Simulation summary

Within r²SCANh, Hf2N2Po (space group Immm) is found to have a magnetization M of 0.0 μB/atom.
RhAuSn2 (space group C2/m) was studied in r2SCAN meta-GGA, where its magnetization M equals 0.0 μB/atom.
ScCu3As2 (space group P-3m1) was studied in r2SCAN meta-GGA, where its magnetization M equals 0.0 μB/atom.
Tl9GaTi3O12 (space group P1) was studied in HSEsol, where its magnetization M equals 0.0 μB/atom.